With r2SCAN meta-GGA, we obtain for Cs2PaTe3O12 (R-3m) a reflectance at 450 nm of 13 %, a reflectance at 550 nm of 10 %, a reflectance at 633 nm of 9 % and a reflectance at 650 nm of 8 %.
Calculations on NiAg3Al6 (Pnnm) with r2SCAN meta-GGA yield a reflectance at 450 nm of 66 %, a reflectance at 550 nm of 65 %, a reflectance at 633 nm of 65 % and a reflectance at 650 nm of 65 %.
With r2SCAN meta-GGA, we obtain for Sn3Pt4CaBa2 (P-4m2) a reflectance at 450 nm of 33 %, a reflectance at 550 nm of 46 %, a reflectance at 633 nm of 59 % and a reflectance at 650 nm of 60 %.
Calculations on YO (R-3m) with r2SCAN meta-GGA yield a reflectance at 450 nm of 45 %, a reflectance at 550 nm of 45 %, a reflectance at 633 nm of 39 % and a reflectance at 650 nm of 38 %.